Calculated properties

## hexagonal lanthanum hydroxide (space group P63/m, No. 176)
DFT-PBEsol results
magnetic moment: 0.00 μB/atom

## ZnGa2GeO6 (space group R3, No. 146)
DFT-r2SCAN results
hole mass in the heaviest direction: 3.76 mₑ
holes' distance to the next band at their edge: 0.14 eV
electrons' least distance to the next band, among the states near their edge: 3.76 eV
holes' least distance to the next band, among the states near their edge: 0.00 eV